According to Boltzmann equation in r2SCAN, SrPt4As6 (R-3) (temperature: 300) has a r2SCAN BTE lattice thermal conductivity at 300 K, averaged over x, y and z of 11.72 W/(m K), a r2SCAN BTE phonon thermal conductivity κ_ph in the direction of poorest heat conduction at 300 K of 10.44 W/(m K), a κ_L,max/κ_L,min at 300 K (r2SCAN, BTE) of 1.37, a mean relative phonon linewidth at 300 K (BTE, r2SCAN) of 0.45 % and a wave-like tunneling fraction of the lattice thermal conductivity at 300 K from the Boltzmann transport equation with r2SCAN of 0.83 %.

At the hybrid DFT (HSE06) level, orthorhombic AgSn2SbTe2Se2 (#65) shows a computed electronic band gap of 0.0 eV.

According to strained cells' levels (r2SCAN, without spin-orbit coupling), tetragonal Pb4MgSe5 (#79) (temperature: 600, bands: hse06, carriers: electrons, doping: 19) has a conduction-band deformation potential of 1.3 eV.

At the anisotropic Eliashberg theory in r2SCAN level, Ti3Ru3AsP2 (P-6) shows an anisotropic Eliashberg Tc with the r2SCAN functional (incl. SOC correction, if any) of 12.5 K.

At the r2SCAN+rVV10 level, rhombohedral CaIn2Se2 (#166) shows a volume per atom of 27 Å^3/atom.

At the PBE0 level, triclinic ordered Ba0.5Ca0.5O2 (#2) (remark: without LO-TO splitting) shows a top zone-centre optical mode of 995 1/cm.

At the r2SCAN+rVV10 level, tetragonal BiScO4 (#113) shows a magnetic moment of 0.0 μB per atom.

According to DFT (r2SCAN), B19 WIr has a shear modulus of 195 GPa and a Young's modulus of 496 GPa.

According to hybrid DFT (HSE06), trigonal SrIr2P2 (#154) has a computed electronic band gap of 0.6 eV.

According to r2SCAN+rVV10, the (102) facet of monoclinic NaMg2BiSe (#14) has a surface formation energy of 0.4 J/m2.

According to G0W0 from r2SCAN (with r2SCAN's spin-orbit coupling added), orthorhombic BaRe2O8 (#70) has a minimum vertical band gap from one-shot GW with spin-orbit coupling of 6.95 eV and a computed ΔE_g (direct minus fundamental, SOC-corrected G0W0) of 0.02 eV.

At the r2SCAN+U level, orthorhombic BiMnGaO5 (#55) shows a largest atomic magnetic moment of 2.50 Bohr magnetons and a magnetic energy difference ΔE = E_other − E_FM (lowest-energy other order) of -7 meV per magnetic atom.

According to r2SCAN+U, Cu2Pd2O3 (I41/amd) has an incompressibility of 145 GPa.

According to Boltzmann transport at a constant relaxation time (r2SCAN's bands fitted to HSE06's, with spin-orbit coupling), K4CdGa12Sb6P4 (I-43m) (temperature: 300, bands: hse06, doping: 19) has a CRTA Seebeck coefficient α at n_h = 10¹⁹ cm⁻³ and T = 300 K of 341 μV K⁻¹, a hole inertial (conductivity) effective mass at 300 K for p = 10¹⁹ cm⁻³ of 0.80 m_e, a p-type complexity factor N_v*K* at 300 K and p = 10¹⁹ cm⁻³ of 2.3, a peak thermoelectric power factor (PF) for holes at 300 K with a constant relaxation time of 10 fs of 8.0 μW/(cm K²), a maximum p-type power factor along the best axis at 300 K (τ = 10 fs) of 8.0 μW/(cm K²) and a p-type PF_best/PF_worst at 300 K and the optimal doping for the best axis of 1.0.

According to DFT (r2SCAN), hexagonal ReRuOs2 (#187) has a magnetic moment of 0.0 μB per atom.

At the hybrid DFT (HSE06) level, rhombohedral BaIn2P2 (#166) shows a computed minimum direct band gap of 0.70 eV.

According to DFT (r2SCAN), tetragonal CaNiSn3 (#107) has an E_form of -0.4 eV atom⁻¹.

At the r2SCAN+rVV10 level, orthorhombic ZnSnO2 (#31) shows a magnetic moment of 0.0 μB per atom.

According to DFT (r2SCAN), monoclinic Fe2Al2SiTe2 (#12) has a shear modulus of 19 GPa and a Young's modulus of 47 GPa.

At the Meep, on r2SCAN+rVV10 with the gap of HSE06 level, rhombohedral Pb2HfSnO6 (#146) shows a wire-grid polarisation extinction ratio for 193 nm light of 39.9 dB and an optical transmission through the wire-grid polarizer (WGP) at 193 nm of 26 %.

According to Boltzmann equation in PET-MAD, on a structure that the potential relaxed and DFT didn't, monoclinic Ba2YGaO5 (#14) (temperature: 300) has an average phonon thermal conductivity at 300 K from Boltzmann transport with an ML potential of 1.82 W/(m K), an isotopically pure mean κ_L at 300 K (MLIP, BTE) of 1.82 W/(m K), a phonon ⟨Γ/ω⟩ at 300 K (MLIP, BTE) of 3.50 %, a MLIP-BTE fraction of phonon thermal conductivity arising from intermode tunneling at 300 K of 25.56 %, a Γ_4ph/Γ_total of heat-carrying modes (300 K, BTE, ML potential) of 8.5 % and a phonon mean-free-path at a normalised accumulated thermal conductivity of 0.5 at 300 K (Peierls–Boltzmann equation, ML interatomic potential) of 23.2 nm.

At the DFT-PBEsol level, orthorhombic Hf2TiPt2AuZn3 (#63) shows a magnetic moment of 0.0 μB per atom.

At the Boltzmann equation in PET-MAD, on a structure that the potential relaxed and DFT didn't level, cubic TiNiGe (#216) (temperature: 300) shows an average phonon thermal conductivity at 300 K from Boltzmann transport with an ML potential of 24.73 W/(m K), a BTE-calculated κ_latt in the direction of easiest heat flow at 300 K (ML interatomic potential) of 24.73 W/(m K), a smallest principal value of the MLIP-based BTE lattice thermal conductivity tensor at 300 K of 24.73 W/(m K), a ratio of maximum to minimum directional lattice thermal conductivity at 300 K from the Boltzmann transport equation with a machine learning interatomic potential of 1.00, an isotopically pure mean κ_L at 300 K (MLIP, BTE) of 28.08 W/(m K) and a phonon ⟨Γ/ω⟩ at 300 K (MLIP, BTE) of 0.37 %.

At the r2SCAN+U level, NaCuPt2O6 (Cmmm) shows an incompressibility of 168 GPa.